DFT results

crystal & space group & functional & electric field gradient Vzz at the N site [10²¹ V/m²] & asymmetry parameter of the electric field gradient at the nitrogen site & magnitude of e²qQ/h for ¹⁴N [MHz] \\
\hline
hexagonal MgMoN2 (magnesium molybdenum nitride) & P6_3/mmc, No. 194 & r²SCAN & -1.87 & 0.00 & 0.924 \\
Ca3N2 & R-3c & r²SCAN & 1.01 & 0.00 & 0.500 \\
tetragonal CaGeN2 & I-42d, No. 122 & r²SCAN & 4.30 & 0.37 & 2.125 \\